Calculated properties

amorphous InGaZnO_x (In/Ga/Zn molar ratio 3/2/1), H atom (neighbours Zn at 1.74 Å (which has 4 O), In at 1.94 Å (4 O); nearest O at 2.72 and 2.81 Å) at an O vacancy holding one H (charge 0; as H on metal; the missing O was bonded to 2 In, 1 Ga and 1 Zn; nearest metals Zn at 1.9 Å, Ga at 2.0 Å, In at 2.5 Å, In at 3.0 Å and In at 3.6 Å) | HSE06 on r2SCAN geometries (remark: a learned potential made the glass; it may ionize in a larger cell; this form is never the stable one in HSE06) | site-projected s spin magnetisation (PAW sphere): 0.020 electrons
amorphous InGaZnO_x (In/Ga/Zn molar ratio 2/3/1), In atom (neighbours O at 2.09, 2.11, 2.13, 2.21 and 2.32 Å; nearest metal In at 2.99 Å; 1.93 Å from the defect) at an O vacancy with one H 3.3 Å away (charge 0; as H on metal; the missing O was bonded to 2 In, 1 Ga and 1 Zn; the metals nearest to the vacant site are In at 1.9 Å, In at 2.0 Å, In at 2.6 Å, In at 2.8 Å and Ga at 3.4 Å) | DFT (r2SCAN) (remark: a learned potential made the glass; this form is never the stable one in HSE06) | site-projected s spin magnetisation (PAW sphere): 0.028 electrons | n_p↑ − n_p↓ within the atomic PAW sphere: 0.036 electrons | local d spin magnetization in the PAW sphere: 0.011 electrons
amorphous InGaZnO_x (In/Ga/Zn molar ratio 2/1/2), O atom (neighbours In at 2.05 Å (which has 5 O), In at 2.07 Å (3 O), In at 2.19 Å (5 O); 2.92 Å from the defect) at an O vacancy with one H 3.3 Å away (charge 0; as H on metal; the missing O was bonded to 1 In, 1 Ga and 1 Zn; the metals nearest to the vacant site are In at 1.7 Å, Zn at 2.1 Å, In at 2.2 Å, Ga at 3.4 Å and In at 3.5 Å) | DFT (r2SCAN) (remark: a learned potential made the glass; this form is never the stable one in HSE06) | site-projected s spin magnetisation (PAW sphere): 0.004 electrons | n_p↑ − n_p↓ within the atomic PAW sphere: 0.081 electrons
amorphous InGaZnO_x (In/Ga/Zn molar ratio 1/1/4), O atom (neighbours Zn at 1.93 Å (which has 3 O), Zn at 2.04 Å (4 O), Zn at 2.06 Å (5 O), In at 2.09 Å (5 O); 2.81 Å from the defect) at an O vacancy with one H 2.3 Å away (charge 0; as H on metal; the missing O was bonded to 1 In and 3 Zn; the metals nearest to the vacant site are Zn at 1.7 Å, Zn at 1.8 Å, Zn at 1.8 Å, In at 2.3 Å and Ga at 3.6 Å) | LAK on r2SCAN geometries (remark: a learned potential made the glass; it may ionize in a larger cell; this form is never the stable one in HSE06) | site-projected s spin magnetisation (PAW sphere): 0.005 electrons | n_p↑ − n_p↓ within the atomic PAW sphere: 0.054 electrons